Simulation summary

r2SCAN+rVV10 gives karrooite (magnesium dititanate) a calculated widest band gap in the vicinity of the Fermi level of 3.261 eV and a calculated E_gap (HOMO-LUMO) of 3.261 eV. In experiments on it, the band gap is 3.6 eV (298 K).

GGA-PBEsol predicts that Lu_Nb (next to 5 Au and 9 Nb) in Nb3Au2 [I4/mmm] (1 in 15) has a DOS near EF (about ±0.4 eV) of 0.687 states/eV per atom.

GGA-PBEsol gives neutral Ge_i in Co7Ge2Si2 [P-6m2] (33-atom cell, from the pure elements) a defect formation energy of -0.9 eV.

BEEF-vdW gives In_Al (6-fold site) in Cu2Al3 [P-3m1] (1 in 18) a DOS near EF (about ±0.4 eV) of 0.292 states/eV per atom.

HSE gives a neutral I vacancy (next to 1 Mg and 2 V) in a sheet of MgVI4 (36-atom cell, from the pure elements) a defect formation energy of 3.3 eV.

PET-MAD-S 1.6 (machine-learned potential) gives BeZn3Se2S2 [Cmm2] a volume of 20 Å³ per atom.

GGA-PBEsol predicts that Cd_In (11-fold site) in Cu2In3 [P-3m1] (1 in 18) has a DOS near EF (about ±0.4 eV) of 0.343 states/eV per atom.

HSE predicts that Y2CrMoCSi2 [Cm] has a calculated band-gap energy of 0.0 eV.